First-principles data

Compound; Space group; Case; Method; Remark; Result
4H-SiC; -; oxygen–vacancy complex (O_C–V_C), minimum-energy configuration at every charge state; hybrid DFT (HSE06); not checked against measurements; "(+1/0) charge transition level above the VBM at -1.5% hydrostatic volume change 1.783 eV; (+1/0) charge transition level above the VBM at +1.5% hydrostatic volume change 1.754 eV; (+1/0) charge transition level above the VBM at -2% biaxial strain in the (001) plane 1.811 eV; (+1/0) charge transition level above the VBM at +2% biaxial strain in the (001) plane 1.575 eV; defect level E(+1/0) − E_v in the most stable orientation, uniaxially stressed along [100] to -1% strain 1.703 eV; defect level E(+1/0) − E_v in the most stable orientation, uniaxially stressed along [100] to +1% strain 1.669 eV"
HfO2; Pca21; interstitial H, in its lowest form at each charge; hybrid DFT (HSE06); not checked against measurements; "(+1/-1) charge transition level above the VBM at -1.5% hydrostatic volume change 4.073 eV; (+1/-1) charge transition level above the VBM at +1.5% hydrostatic volume change 4.046 eV; (+1/-1) charge transition level above the VBM at -2% biaxial strain in the (001) plane 4.012 eV; (+1/-1) charge transition level above the VBM at +2% biaxial strain in the (001) plane 4.058 eV; ε(+1/-1) − E_VBM under [100] uniaxial stress at -1% strain 4.021 eV; ε(+1/-1) − E_VBM under [100] uniaxial stress at +1% strain 4.090 eV"